According to DFT-r2SCAN, Gd_In in indium monophosphide (uncharged) has an onsite force constant Φii of the gadolinium atom along any direction of 10.0 eV/Å².